First-principles data

We ran rev-vdW-DF2 on HI coadsorbed with acac on Ru(0001) (acac preadsorbed at 2.5 nm⁻²) (1.59 nm² cell, acac: acetylacetonate) (remark: an adsorbed state may be short-lived; only a state on top of the layer, and a chemisorbed one may have been missed) and found that its q_Bader(ads) is -0.02 e, its ΔΦ (after minus before adsorption) is 0.38 eV and its largest harmonic frequency of the adsorbed species is 1664 1/cm.
We ran rev-vdW-DF2 on AlCpCl adsorbed on Al-terminated Ni2Al3(10-11) and found that its q_Bader(ads) is -1.92 e, its adsorbate-induced work function change, one adsorbate per 1.21 nm² is 0.09 eV and its largest harmonic frequency of the adsorbed species is 3078 1/cm.
When acac adsorbed on Al-terminated NiAl(100) (acac: acetylacetonate) is calculated with rev-vdW-DF2, the q_Bader(ads) is -3.79 e, the adsorbate-induced work function change, one adsorbate per 1.0 nm² is -0.16 eV and the largest harmonic frequency of the adsorbed species is 2998 1/cm.
We ran r²SCAN+rVV10 on Ta(NtBu)(NEt2)3 adsorbed on bare AlN(10-10) (adsorbed without dissociation, 0.59/nm²) (remark: partly dissociated, with a bond stretched by over 18%) and found that its total Bader charge summed over the adsorbate atoms, net of nuclear charge is -0.37 e and its adsorbate-induced shift of the vacuum level is -0.81 eV.
We ran rev-vdW-DF2 on a H2 adsorbate on Al-terminated RuAl(100) bearing 20.5 H atoms nm⁻² (1.07 nm² of surface per periodic cell) and found that its q_Bader(ads) is -0.01 e, its ΔΦ (after minus before adsorption) is -0.22 eV and its largest harmonic frequency of the adsorbed species is 3932 1/cm.
When adsorbed HCOOH on Rh(211) with preadsorbed Cl at 5.6 atoms/nm² (1.07 nm² of surface per periodic cell) is calculated with rev-vdW-DF2, the q_Bader(ads) is 0.04 e, the ΔΦ (after minus before adsorption) is -0.46 eV and the largest harmonic frequency of the adsorbed species is 3047 1/cm.
When Ta(NtBu)(NEt2)3 adsorbed on bare bixbyite In2O3(111) (adsorbed without dissociation, 0.56/nm²) is calculated with r²SCAN+rVV10, the total Bader charge summed over the adsorbate atoms, net of nuclear charge is 0.20 e and the adsorbate-induced shift of the vacuum level is -0.91 eV.
When an Al(CH3)3 adsorbate on Al-terminated Al3Ta(110) bearing 17.9 Ta atoms nm⁻² (1.4 nm² of surface per periodic cell) is calculated with rev-vdW-DF2 (remark: an adsorbed state may be short-lived; it may split as it lands), the q_Bader(ads) is -0.59 e, the ΔΦ (after minus before adsorption) is -0.43 eV and the largest harmonic frequency of the adsorbed species is 2997 1/cm.